Simulation summary

1. monoclinic Ga2O3, Co_Ga center, on the Ga site with 6 O neighbours at a mean 2.00 Å, net spin 0 μB at charge 0 and 1 μB at charge -1, in a metastable form at charge -1: DD-r²SCAN (remark: the spin is unsure; a lower electronic state was found; the host also self-traps holes; such values missed their lab check) FWHM at 0 K of the luminescence from hole capture by a centre of charge -1 0.66 eV
2. alpha-Al2O3, Co_Al center, net spin 1 μB at charge +1 and 0 μB at charge 0: HSE06 (remark: such values missed their lab check) emission FWHM at 0 K for electron capture in charge state +1 0.70 eV